an O vacancy with added NH near the interface of orthorhombic HfO2(100) on amorphous SiO2, 0.7 Å into the orthorhombic HfO2 from interface 1 / r²SCAN (remark: one site in one model; the passivant doesn't stay bonded at the defect; its depth differs with its charge; the same calculation in HSE06 missed its lab check) / (+4/+2) charge transition level above the VBM of orthorhombic HfO2 1.29 eV / (+2/0) charge transition level above the VBM of orthorhombic HfO2 1.53 eV